- GaSc3SeTe5 [Pm]: HSE06 hybrid DFT (remark: doubtful: it includes the strain energy of another functional's geometry) enthalpy of formation -1.20 eV/atom